First-principles data

GGA-PBEsol run on VAlO3 in R32, #155, +1.5% (0001) biaxial strain finished: near-EF spin polarization = 99.98 %, highest spin magnetic moment among all atomic sites = 1.826 μB, strain energy = 5.398 meV per atom, mean biaxial stress (tension positive) = 6.583 GPa
GGA-PBEsol run on ordered TiGe0.25Si1.75 in C2, #5, +2% uniaxial strain parallel to [001] (remark: doubtful: the average over energy may be far from the value at the Fermi level itself, and can even change the other way) finished: N(E) within ~0.4 eV of EF = 0.358 states/eV per atom
GGA-PBEsol run on anhydrite (CaSO4) in Cmcm, +1.6% uniaxial strain along [100], other dimensions held finished: effective mass of electrons = 0.52 m_0
GGA-PBE run on SiCO4 in P63mc, #186 (remark: doubtful: it includes the strain energy of another functional's geometry) finished: formation energy per atom = -1.7 eV atom⁻¹
vdW-DF2 run on SnO2, sheet, uniaxial strain εyy = -1%, y in-plane and ⊥ shortest lattice vector finished: ionization potential = 8.7 eV
rev-vdW-DF2 run on HfTe2 in P-3m1, #164 finished: bulk modulus B = 28 GPa
r²SCAN run on ordered CdS0.5Se0.5 in P-4m2, #115, P-4m2 ordered phase, 67% dissimilar pairs finished: theoretical density = 5.139 g/cm^3, average nearest-neighbor distance = 2.582 Å
GGA-PBEsol run on Nb4VC5 in R-3m, #166, +2% (11-20) biaxial strain finished: N(E) within ~0.2 eV of EF = 0.431 states/eV per atom, strain energy = 16.16 meV per atom, mean biaxial stress (tension positive) = 11.97 GPa
PBE+D3(BJ) run on ordered AlSe0.75S0.25 in P-6m2, #187 finished: direction-averaged hole mass mh (harmonic mean) = 0.473 m_0
GGA-PBE run on ordered Na0.5Li0.5Ge in C2/c, #15 finished: d_avg (Ge site to first-shell neighbours) = 2.279 Å
HSE run on GeBiSbTe4, sheet, +2% biaxial strain in its plane finished: calculated Eg = 0.4 eV
GGA-PBE run on Mg2HfGeO6 in R3, #146 finished: calculated Eg = 3.8 eV
PBE+D3 run on KNa3In2Al2 in P-4m2 finished: N(E) within ~0.2 eV of EF = 0.198 states/eV per atom
HSE06@PBE run on Li16Nb2N8O in R-3, #148 finished: calculated smallest valence-to-conduction band gap at the same k-point = 4.677 eV
revPBE run on C15 KBi2, +1.2% (001) biaxial strain (remark: doubtful) finished: N(E) within ~0.2 eV of EF = 0.611 states/eV per atom
GGA-PBEsol run on cubic perovskite PbZrO3 (remark: doubtful: it includes the strain energy of another functional's geometry) finished: energy difference ΔE with respect to the Amm2 phase = 45.26 meV per atom
MACE-MPA-0 (machine-learned potential) run on ScMn2Sb2 in P-3m1, #164, -1.2% (0001) biaxial strain finished: atomic volume = 22 Å3/atom
LDA run on Ti2AgCu in P4mm, #99, +1.5% (001) biaxial strain finished: calculated Eg = 0.0 eV
LDA run on GeZnO2 in P3m1, at 10 GPa (remark: doubtful) finished: N(E) within ~0.4 eV of EF = 0.186 states/eV per atom
GGA-PBE run on ZrTiSi2 in Pmm2 finished: unit-cell parameter a = 3.778 Å, lattice constant b = 3.874 Å, lattice constant c = 4.485 Å, theoretical density = 4.940 g/cm^3, average nearest-neighbor distance = 2.707 Å, min. Ti–1NN distance = 2.706 Å
LDA run on Ge2Bi2STe4 in Cm, #8 finished: atomic volume = 30 Å3/atom
MACE-MPA-0 (machine-learned potential) run on Mg3CuO4 in C2/m, #12 finished: atomic volume = 10 Å3/atom
PET-MAD-S 1.6 (machine-learned potential) run on Hf2Zr3TiN6 in Cm, #8, +1.5% (001) biaxial strain finished: atomic volume = 12 Å3/atom
GW (G0W0@PBE) run on ilmenite-type LiAsO3 in R-3, +1.6% biaxial strain in the (0001) plane finished: calculated smallest valence-to-conduction band gap at the same k-point = 5.748 eV